Calculated properties

According to PBEsol ΔSCF on r2SCAN+rVV10 geometries, a surface Zr atom (bonded to 6 O; 1.2 Å below the surface's top heavy atom; one of 4 alike) of hydroxylated (001) surface of monoclinic ZrO<sub>2</sub> with 7.5 bridging OH groups per nm² (remark: its lab check passed, but had no case like this; its calibration, in a metal, may not carry over; less sure for a transition metal in a compound) has a Zr 3d5/2 binding energy (referenced to the vacuum level, calibrated to one measured line) of 186.23 eV.
According to PBEsol ΔSCF on r2SCAN+rVV10 geometries, a Zr atom (in a molecule with no bond to the surface; bonded to 3 N and 5 C) of intact adsorbed ZrCp(NMe2)3 on amorphous SiO2 with 4.1 OH per nm² (coverage 0.69 per nm²) (remark: its lab check passed, but had no case like this; one small patch, and a learned potential made the glass; the surface is metastable, as it has a lower form; its calibration, in a metal, may not carry over; at best metastable, as a reacted form is lower; less sure for a transition metal in a compound) has a Zr 3d5/2 binding energy (referenced to the vacuum level of the adsorbate-free surface, calibrated to one measured line) of 186.02 eV.
According to PBEsol ΔSCF on r2SCAN+rVV10 geometries, a Zr atom (in Cl3Zr; bonded to 3 Cl, and to Si of the surface) of the adsorbed product of the step Si-H* + ZrCl4 → Si-ZrCl3* + HCl on dimerized Si(100) (2×1) with a monolayer of H, one on each dimer atom (θ = 0.85 nm⁻²) (remark: its lab check passed, but had no case like this; its calibration, in a metal, may not carry over; the product may have lower forms; less sure, as electrons probably drifted into a level that the hole pulls down; less sure for a transition metal in a compound) has a Zr 3d5/2 binding energy (referenced to the vacuum level of the adsorbate-free surface, calibrated to one measured line) of 185.98 eV.
According to r2SCAN ΔSCF on r2SCAN+rVV10 geometries, a Zr atom (bonded to 4 Cl, and to N of the surface) of intact adsorbed ZrCl4 on pristine TiN(100) (θ = 0.86 nm⁻²) (remark: its lab check passed, but had no case like this; its calibration, in a metal, may not carry over; less sure for a transition metal in a compound) has a Zr 3d5/2 core-electron binding energy (CEBE) from E<sub>F</sub> on a scale anchored to one measured line of 180.47 eV.